{"formula": "Sn2Ge2SeS", "sg": "P4mm", "xc": "DFT-PBE", "remark": "doubtful", "average DOS within approximately ±0.2 eV of the Fermi level [states/eV per atom]": 0.289}